First-principles data

According to HSE06 + transition-state theory with a kT/h prefactor, a threefold-coordinated Si with a dangling bond and three Si neighbours near the interface of SiO2 with Si0.75Ge0.25(001) pseudomorphically strained to Si (0.8 Å into the Si0.75Ge0.25 from interface 2, total charge 0, reaction: Si• + HF → Si-F + H) (remark: one path at one site in one model; the released atom ends up bonded, not free; the products have a lower arrangement; not checked against measurements) has a base-10 logarithm of the reverse rate constant (s⁻¹) including zero-point energy at 125 °C of -3.5 and a base-10 logarithm of the reverse rate constant (s⁻¹) including zero-point energy at 400 °C of 3.5.

According to PBE0-D3(BJ)/SMD//B3LYP-D4 with 12 explicit outer waters, the reaction [RuO(O2)(OH)2(H2O)] + H2O2 ⇌ [RuO(HO2)(O2)(OH)(H2O)2] in aqueous solution (ligand, in any protonation state: peroxide) (remark: not checked against measurements, and ωB97M-V/SMD's mean absolute error on binding constants is 1.8 log units; a ligand is largely a radical, so the oxidation state is only formal) has a log_10 K (25 °C) of 0.9.

According to PBE0-D3(BJ)//ωB97X-D3(BJ), the gas-phase protolysis MoH2Cp2 + N2H4 → MoH(NH2NH)Cp2 + H2 (remark: the same calculation in ωB97M-V missed its lab check on transition metals' reaction enthalpies) has an enthalpy of reaction at 298 K of 52.4 kJ/mol.

According to r2SCAN meta-GGA, an In atom (neighbours O at 2.05, 2.07, 2.10, 2.21 and 2.23 Å; nearest metal Ga at 2.91 Å; 3.51 Å from the defect) at interstitial H (charge 0; as H on metal; nearest metals Zn at 1.6 Å, In at 2.1 Å, Zn at 3.2 Å, In at 3.5 Å and Ga at 3.6 Å) in amorphous InGaZnO4 with a low mass density of 4.75 g cm⁻³ (remark: a learned potential made the glass; the structure isn't a minimum in HSE06; this method's Ga and In couplings were 30 to 70% too small in two measured radicals; the isotropic part lacks core polarization; this form is never the stable one in HSE06) has a Fermi contact term for ¹¹⁵In of -40.8 MHz, a ¹¹⁵In hyperfine interaction along the principal axis of weakest coupling of -39.7 MHz, a principal hyperfine parameter A_ii of ¹¹⁵In (second largest in magnitude) of -40.3 MHz and a ¹¹⁵In hyperfine coupling tensor principal component (largest in magnitude) of -42.4 MHz.

According to r2SCAN+rVV10, one Ca atom on a perfect GaSe monolayer without a substrate (at its adsorption site) has an electrons lost by Ca according to Bader charge analysis of 1.48 e, a Hirshfeld spin moment of Ca of 0.00 μ_B, a M_tot of 0 μ_B and a minimum Ca–Se distance of 2.67 Å.

At the r2SCAN+rVV10 level, a single Si atom on a pristine freestanding h-BN monolayer (remark: barely checked against measurements) shows an E_b (most stable site, vs. free atom, positive when bound) of 0.75 eV.

At the r2SCAN-D4//ωB97X-D3(BJ) level, the appearance of O⁺ from gaseous AsOBr under electron impact (co-products: AsBr + 2 e⁻) (remark: not checked against measurements) shows a 0 K thermochemical limit for the reaction of 18.85 eV.

At the ωB97M-V//r2SCAN+rVV10 level, the reaction Hf* + 2 Al(CH3)3(g) → [2 Al in Hf's place, with 2 CH3 adsorbed]* + Hf(CH3)4(g) at a top Hf atom (originally bonded to 5 O) on pristine amorphous HfO2 surface (1.19 nm² slab cell) (remark: not checked against measurements; one patch of a glass that a learned potential made; the new atom lies far from the old one's site) shows a reaction energy of the conversion of -1.18 eV.

At the r2SCAN meta-GGA level, Vac_Si-mediated Ge_Si diffusion in C54 TiSi2 (path: the lowest for long-range travel along one line) (remark: a rival form or path lies close; not checked against measurements) shows a volume of migration, defined as +∂E_m/∂p of 1.5 Å3, a strain derivative of the migration barrier for biaxial strain in the (001) plane (tensile positive) of -7 meV/% and a dE_m/dε (uniaxial stress ∥ [100], tensile ε > 0) of -27 meV/%.

According to scalar-relativistic PBE0, an isolated system of one neutral neon atom and one neutral tantalum atom (lowest-energy electronic solution found, classical scattering integral over the repulsive part of the pair potential, energy as E_CM) (remark: not checked against measurements) has a transport cross-section σ_tr at E = 100 eV of 3.27 Å², a transport cross-section σ_tr at E = 300 eV of 1.94 Å², a transport cross-section σ_tr at E = 1000 eV of 1.02 Å² and a transport cross-section σ_tr at E = 3000 eV of 0.508 Å².

At the LAK + Landauer transport level, F at the grain boundary of a Σ7 (321)[-111] symmetric tilt bicrystal of fcc Rh (substitutional solute on the Rh site, 1.23 atoms nm⁻²) (remark: the same calculation in r2SCAN missed its lab check on pure metals' clean boundaries; may not be converged) shows a ΔRA relative to the clean boundary of 0.024 fΩ m², a resistance-area product of 0.519 fΩ m², an average electron reflection coefficient of 54.7 % and a Landauer conductance per unit cross-sectional area of 1.054 ×10¹⁵ S/m².

According to PBE0-D3(BJ)//ωB97X-D3(BJ), the gas-phase electron-impact dissociative ionization e + CF3CH=CHCF3 → CF3CHCHCF2⁺ + F + 2e (parent molecule: (E)-1,1,1,4,4,4-hexafluoro-2-butene) has a 0 K thermochemical limit for the reaction of 12.88 eV.